{"compound": "actinium lutetium oxide AcLu₃O₆", "space_group": "Cm, monoclinic", "method": "PBEsol", "Hill-averaged shear modulus G_H [GPa]": 49.49, "VRH-averaged elastic modulus E [GPa]": 133.2, "maximum zone-centre phonon frequency ω_max of the modelled cell [cm^-1]": 602.5, "enthalpy of mixing ΔH_mix from the P3̄m1 end members Ac₂O₃ and Lu₂O₃ [meV atom⁻¹]": 38.27, "ν_H": 0.345, "longitudinal sound velocity v_l (polycrystalline) [km s⁻¹]": 4.554}
{"compound": "mercury zinc selenide Hg₃Zn₄Se₇", "space_group": "I4̄m2, tetragonal", "method": "PBEsol+D3", "mean atomic volume [A^3/atom]": 25}